orthorhombic AlGaCo in Cmcm, #63; DFT-r2SCAN; formation energy per atom: -0.30 eV/atom
Fe2O2(OH)2·H2O in P21; the RPA on the spins' coupling (on r²SCAN+U's orbitals); E_AFM − E_FM (RPA): -162 meV per magnetic atom
triclinic ReTi2Al3La3Sr3O18 in P1, #1; DFT-HSE06; calculated E_gap: 1.76 eV
triclinic NiGe2O5 in P-1, #2; r²SCAN+U; cell volume per atom: 10.4 Å³ per atom
cubic SnCu4Mn in F-43m, #216, (311) surface plane; DFT-r2SCAN; surface formation energy: 1.48 J/m²
CoV2N3 in R-3m; DFT-PBEsol; calculated density: 6.91 g/cc; energy above the lowest-energy combination of other phases: 86 meV per atom; density of states at the Fermi energy: 0.28 per eV per atom
hexagonal GaCu2 in P6_3/mmc, #194, NSP calculation; DFT-r2SCAN; cell volume per atom: 12.6 Å³ per atom
triclinic Zr2SiSe6 in P-1, #2; r²SCAN+rVV10; net magnetization: 0.00 Bohr magnetons per atom
monoclinic TiO2 in C2/c, #15; DFT-r2SCAN; calculated density: 2.74 g/cc; energy above the lowest-energy combination of other phases: 128 meV per atom; cohesive energy E_c: 6.65 eV/atom [experiment: TiO2 (phase not stated): density = 4.25 g/cm³ (theoretical density), cohesive energy = 458 kcal/mol, or 6.62 eV per atom (experimental atomization energy)]
Ga2SnTe in I-42d; r²SCAN+rVV10; elastic shear modulus: 27 GPa; Young's modulus E: 67 GPa
tetragonal Ga3Pd4Mn5 in P4/mmm, #123; DFT-r2SCAN; calculated density: 8.74 g/cc; cohesive energy E_c: 3.85 eV/atom; density of states at the Fermi energy: 0.37 per eV per atom
rhombohedral RuSr4O6 in R-3c, #167; DFT-r2SCAN; largest local moment: 1.17 μB; saturation magnetic polarisation J_s: 0.00 T; FM stabilisation energy against the most favourable competing order: -7 meV per magnetic atom